First-principles data

the reaction SiH3N(CH3)2* → N(CH3)2* + SiH3* on Si-terminated C54-TiSi2(111) precovered with 4.4 CH3CH(CH3)O per nm² (1.36 nm² cell) was studied in rev-vdW-DF2 (remark: the layer has a lower arrangement that the search missed; the surface itself rearranges; counts from the reactant's rearranged layer; the top may be too high, as its layer is in a higher form than the reactant's; the search may have missed a lower arrangement of the layer), where its r(N···Si) of the scissile bond in the transition structure equals 2.59 angstrom, its magnitude of the TS imaginary frequency with the slab atoms held fixed equals 205 cm-1, its q_Bader(ads) at the TS equals -0.78 e and its ZPE correction to E_a,fwd equals 0.02 eV.
the reaction cyclo[C(CH3)N(CH3)SiHN(CH3)]* → SiHN(C(CH3)(NCH3))(CH3)* on Co(0001) was studied in rev-vdW-DF2 (remark: DFT didn't follow the whole path), where its r(N···Si) of the scissile bond in the transition structure equals 2.06 angstrom, its magnitude of the TS imaginary frequency with the slab atoms held fixed equals 93 cm-1, its q_Bader(ads) at the TS equals -0.11 e and its ZPE correction to E_a,fwd equals -0.02 eV.